Ru-site Hf in amorphous Ru$_{37}$Ta$_{37}$N$_{26}$, averaged over the different sites / RPBE on r2SCAN geometries (remark: not checked against measurements; a learned potential made the glass; some hops end in hardly any well; some hops differ from the host atom's; only 1 site gave a value; sites were chosen for an easy hop of the host's atom) / Q − Q$_{self}$ for the vacancy hop, with Ru as the self-diffusing atom (barrier difference less binding): -1.30 eV
Mo on Ru's site in amorphous Ru50Ta50, mean over sites / r²SCAN (remark: this method missed its lab check; a learned potential made the glass; only 1 site gave a value; sites were chosen for an easy hop of the host's atom) / Q − Q$_{self}$ for the vacancy hop, with Ru as the self-diffusing atom (barrier difference less binding): -0.24 eV
Ru-site Na in amorphous Ru$_{80}$P$_{20}$, averaged over the different sites / PBEsol on r2SCAN geometries (remark: the same calculation in r2SCAN missed its lab check; a learned potential made the glass; only 1 site gave a value; sites were chosen for an easy hop of the host's atom) / Q − Q$_{self}$ for the vacancy hop, with Ru as the self-diffusing atom (barrier difference less binding): -2.04 eV
amorphous Ru$_{80}$P$_{20}$ with one Ru atom replaced by V, averaged over the different sites / RPBE on r2SCAN geometries (remark: the same calculation in r2SCAN missed its lab check; a learned potential made the glass; sites were chosen for an easy hop of the host's atom) / Q − Q$_{self}$ for the vacancy hop, with Ru as the self-diffusing atom (barrier difference less binding): -0.23 eV
Ru-site Sn in amorphous Ru$_{80}$P$_{20}$, averaged over the different sites / RPBE on r2SCAN geometries (remark: the same calculation in r2SCAN missed its lab check; a learned potential made the glass; some hops end in hardly any well; only 2 sites gave a value; sites were chosen for an easy hop of the host's atom) / Q − Q$_{self}$ for the vacancy hop, with Ru as the self-diffusing atom (barrier difference less binding): -0.67 eV
Ta on Ru's site in amorphous Ru50Ti50, mean over sites / RPBE on r2SCAN geometries (remark: the same calculation in r2SCAN missed its lab check; a learned potential made the glass; only 2 sites gave a value; sites were chosen for an easy hop of the host's atom) / Q − Q$_{self}$ for the vacancy hop, with Ru as the self-diffusing atom (barrier difference less binding): 0.28 eV